Calculated properties

DFT (r2SCAN) predicts that an O vacancy holding one H in amorphous In2O3 (charge +1, with H bonded to In at 2.04 Å, In at 2.08 Å, In at 2.44 Å, and 2.65 Å from the nearest O) (remark: a learned potential made the glass; this method's wavenumbers just missed their lab check) has a highest harmonic wavenumber of H of 1008 cm-1 and a Bader charge of H of -0.51 e.